Q: What does DFT-r2SCAN give for an added fluorine atom in amorphous W₃₆Si₁₄N₅₀ (mean over cells, at the most stable site) (remark: a most stable site has a host atom moved to another place, and a lower one may have been missed; a learned potential made the glass)?
A: The distance from F to the nearest host atom is 1.79 Å and the F coordination number is 1.7.